| compound | symmetry | system | theory | atomic volume [Å³ per atom] |
|---|---|---|---|---|
| TaMo | C2/m | - | optPBE-vdW | 17.0 |
| PbCdSn4Se6 | P2/m | P = 6 GPa | PBEsol | 23.9 |
| Hg2TeS | P1 | +1.2% uniaxial strain along [100] | PBEsol | 27.0 |
| AuNi2InSn4 | P-3m1 | -0.5% biaxial strain in the (11-20) plane | HSE12 | 20.3 |
| MgPb3SnTe5 | R3m | - | r²SCAN | 32.7 |
| Ir8Ge | I4/mmm | ε_biax = +1% in the (110) plane | r²SCAN | 14.5 |
| Sc5GaTe4 | I4/m | P = 1 GPa | PET-OMat-S (machine-learned potential) | 24.6 |
| TiSi3O8 | P2/m | ε_biax = +0.5% in the (001) plane | PBEsol | 8.5 |